We ran r²SCAN on rhombohedral Hf$_2$CN (R$\bar{3}$m) and found that its formation energy is -1.56 eV per atom.

When Cs2SnSiTe4 (P21/c) is calculated with r2SCAN+rVV10, the formation energy is -0.72 eV per atom.

When orthorhombic Pb$_2$Cd$_3$O$_7$ (Cmc2$_1$) is calculated with r²SCAN, the formation energy is -1.12 eV per atom.

We ran r2SCAN+rVV10 on Ga5SbTe2 (I-42m) and found that its formation energy is -0.20 eV per atom.